Compound; Symmetry; System; Theory; Result; expt.
trigonal Br₇Li₇MgMn₆S₇; No. 143; -; r2SCAN+U+rVV10; "spin-spiral energy gain over the lowest collinear state 2.8 meV per magnetic atom; twist rate of the spin spiral 353 ° per nm; pitch length of the magnetic spiral 10 Å; angle away from parallel or antiparallel alignment for the spiral's nearest rotating spins 89 degrees"; -
triclinic N₂OTi₂; No. 1; (-311) facet; r2SCAN meta-GGA; surface energy γ 1.24 J m-2; -
monoclinic Cr₆Pt; No. 12; -; r2SCAN meta-GGA; ΔH_f -0.10 eV atom⁻¹; -
alpha-AlF3; R-3c; -; HSE06 hybrid DFT; theoretical energy band gap 10.51 eV; band gap = 11.0 eV (approximate value)